Calculated properties

Q: What does r²SCAN give for Zn2AuInO4 (space group P63/mmc, #194)?
A: The energy to release solid Zn is 2.92 eV per Zn atom and the weight loss as zinc in the first decomposition step is 12.9 %.